Computed values

BaCa3Sr2Fe2O12 (space group P-4) / MS-PBEl (remark: doubtful: it includes the strain energy of another functional's geometry) / E_mix (ref. Ba2SrFeO6 and Ca2SrFeO6, both I4/m) 16.92 meV per atom